Computed values

Within MACE-MPA-0 (machine-learned potential), Ti₂WCo₃Ge₃ (space group Amm2) is found to have a formation energy of -0.41 eV atom⁻¹. Bi substituting for As (4-fold site) in Ca2MgRh4As3 (space group P-4m2) (1 in 12) was studied in rMS-RPBEl, where its density of states within about 0.4 eV of the Fermi energy equals 0.440 states/eV per atom. Within HSE06, a substitutional lutetium impurity at the yttrium site in MgY₂Cu₂ (space group P4/mbm) (25% Lu substitution) is found to have a density of states within about 0.4 eV of the Fermi energy of 0.719 states/eV per atom. A substitutional platinum impurity at the nickel site (site 1 of 2) in Ni₃Al₂ (space group Fdd2) (1 out of 18) was studied in HSE06, where its density of states within about 0.4 eV of the Fermi energy equals 0.361 states/eV per atom. Within r²SCAN+rVV10, Lu substituting for Hf in HfTiTe4 (space group P2/m) (1 in 4) is found to have an energy of substitution of -0.70 eV. Within r²SCAN+D3(BJ), TaNb₂WSe₈ (space group Imm2) is found to have a lattice parameter a of 3.420 Å, a b-axis length of 25.41 Å and a unit cell dimension c of 5.923 Å. Within MACE-MPA-0 (machine-learned potential), Ta₅VMo₄ (space group P4/mmm) is found to have a formation energy of -0.15 eV atom⁻¹. the (11-20) CoNiCu₂ surface (space group P3m1) (d_slab = 3.7 Å) was studied in EAM (force field), where its surface formation energy equals 1.96 J/m^2.